DFT results

r2SCAN+rVV10 run on OH-terminated amorphous InGaZnO4 (6.9 OH nm⁻²), Si atom (in C8H23N2Si; bonded to 2 H and 2 N, and to O of the surface) of reacted SiH2(NEt2)2 (turned into C8H23N2Si (with H from the slab, on Ga and O)), coverage = 0.43/nm2 (remark: one small patch, and a learned potential made the glass; the surface is metastable, as it has a lower form; other products may be lower) finished: length of the Si–H bond = 1.48 angstrom, distance from Si to its nearest bonded N neighbour = 2.01 angstrom, longest Si–N bond length = 2.02 angstrom, length of the Si-O bond to the substrate = 1.66 angstrom, height h above the top non-H atom of the adsorbate-free slab = 1.2 angstrom